Computed values

In the lab, BaMnO3 (P63/mmc) shows a = 5.699, c = 4.815 Å (hexagonal). In the lab, BaMnO3 (β, hexagonal, P63/mmc) shows a density of 6.11 g/cm³ (X-ray density).
Q: What does GGA-PBEsol give for 2H-BaMnO3 (P63/mmc) (remark: not the ground state)?
A: The lattice constant a is 5.671 Å, the lattice constant c is 4.852 Å, the density is 5.904 g/cm³, the mean distance to the nearest neighbour is 2.089 Å, the shortest distance from Mn to its first shell of neighbours is 1.901 Å and the longest distance from Mn to its first shell of neighbours is 1.901 Å.

Q: What does GGA-PBE give for Ni2GaAl (P4/mmm) (-2% biaxial strain in the (110) plane)?
A: The lattice constant a is 4.118 Å, the lattice constant c is 2.869 Å, the density is 7.318 g/cm³, the mean distance to the nearest neighbour is 2.509 Å, the shortest distance from Ga to its first shell of neighbours is 2.509 Å and the longest distance from Ga to its first shell of neighbours is 2.509 Å.

Q: What does GGA-PBE give for MoCr2Si6 (C222)?
A: The lattice constant a is 4.505 Å, the lattice constant b is 7.755 Å, the lattice constant c is 6.440 Å, the density is 5.439 g/cm³, the mean distance to the nearest neighbour is 2.481 Å and the shortest distance from Si to its first shell of neighbours is 2.454 Å.

Q: What does GGA-PBE give for LaBiSc2O6 (P3m1) (at p = 2.5 GPa)?
A: The lattice constant a is 3.642 Å, the lattice constant c is 11.90 Å, the density is 6.481 g/cm³, the mean distance to the nearest neighbour is 2.202 Å, the shortest distance from La to its first shell of neighbours is 2.325 Å and the longest distance from La to its first shell of neighbours is 2.479 Å.